- Ga1 Li1 O2 (010) [Pna2_1, orthorhombic], 9.6 Å film: SCAN E_vac − E_CBM 3.5 eV
- Mo3 S4 Se4 W1 [R3m, rhombohedral], 2D sheet, 1 layer: PBE+D3(BJ) (remark: doubtful) E_vac − E_CBM 3.6 eV
- Ca1 P4 Sr1 Zn4 (010) [C2/m, monoclinic], 6.0 Å film: PBEsol E_vac − E_CBM 3.3 eV
- CuPt-ordered GaAlAs2 (11-20), 8.0 Å film: revPBE+D3(BJ) E_vac − E_CBM 3.9 eV
- As1 Ga1 In2 P2 (100) [Imm2, orthorhombic], 8.2 Å film: PBE0@PBE E_vac − E_CBM 3.3 eV
- orthorhombic tridymite (SiO2) [C222_1, orthorhombic], (110) surface plane, 13.2 Å film: r2SCAN E_vac − E_CBM 4.2 eV; vs observed: SiO2 (phase not stated): electron affinity = 0.9 eV
- In3Ga5Se8, sheet: PBE0@PBE E_vac − E_CBM 3.4 eV
- Li1 Nb1 S3 (11-20) [R3c, rhombohedral], 12.6 Å film: PBE E_vac − E_CBM 5.1 eV
- Sb4Se3Te3 [Pm], sheet, 2 layers: r²SCAN+D4 (remark: doubtful) E_vac − E_CBM 4.1 eV
- ScGeSbTe4 [R3m], sheet, 1 layer: r²SCAN+rVV10 (remark: doubtful) E_vac − E_CBM 4.6 eV
- Se1 Te1 W1 [P-3m1, trigonal], 2D sheet, 4 layers: rev-vdW-DF2 E_vac − E_CBM 3.7 eV
- trirutile-type MgTa2O6 (001), 9.2 Å film: PBEsol E_vac − E_CBM 5.0 eV
- Al3 Ga1 N4 (100) [Pmn2_1, orthorhombic], 7.8 Å film: PBEsol E_vac − E_CBM 3.3 eV
- H1 Si3, 2D sheet, with Br for the outermost H: TPSS E_vac − E_CBM 4.4 eV
- GaAlSb2 [P3m1], (11-20) surface, 4.4 Å film: PBE0@PBE E_vac − E_CBM 3.2 eV
- strontiofluorite (SrF2), (111) surface plane, 13.5 Å film: PBEsol+D3(BJ) E_vac − E_CBM 1.4 eV